Simulation summary

GeSi<sub>4</sub> (Cm, #8), Al dopant on a Si site (AlSi) (site 1 of 8), 1 out of 24
functional: mBJ
computed widest gap near the Fermi level: 1.057 eV
computed gap between filled and empty levels: 0.000 eV
experiment: Si0.8Ge0.2 (alloy, amorphous): optical gap 1.62 eV (film, hydrogenated (a-Si1-xGex:H), glow discharge)